Calculated properties

[DFT (r2SCAN)] Bi4Pt4Ti3 (I-42m): distance to the next valence band = 0.06 eV
[DFT (r2SCAN)] AcLaLi2Si2 (P-3m1): formation energy = -0.6 eV per atom
[r²SCAN shifted to the HSE06 gap with spin–orbit coupling] Pb3SrF8 (I4/mmm): refractive index at long wavelengths = 1.75, electronic permittivity = 3.06, refractive index at 589 nm = 1.78, birefringence at long wavelengths = 0.000, birefringence at 589 nm = 0.000, Abbe number = 35
[DFT (r2SCAN)] Ru4CaSb12 (Im-3): nearest neighbours (Ru–Sb) = 2.63 Å, nearest neighbours (Ca–Sb) = 3.52 Å
[hybrid DFT (HSE06)] ordered Hf0.75Zr0.25O2 (I-42m): calculated least direct gap = 6.19 eV, calculated band gap with spin-orbit coupling = 6.16 eV, calculated least direct gap with spin-orbit coupling = 6.20 eV
[DFT (r2SCAN)] AlPdSi (F-43m): interband ε2 (3 eV) = 16, interband ε2 (5 eV) = 6.8
[DFT (r2SCAN)] VCrSe3 (P21/m): field gradient Vzz (Cr) = -0.40 ×10²¹ V/m², field gradient's asymmetry (Cr) = 0.40, quadrupole coupling size (Cr) = 1.44 MHz, highest NQR line (Cr) = 0.739 MHz, field gradient Vzz (V) = 2.82 ×10²¹ V/m², field gradient's asymmetry (V) = 0.58
[r²SCAN+rVV10] TiBa3P3 (Cmce): volume = 31 Å³ per atom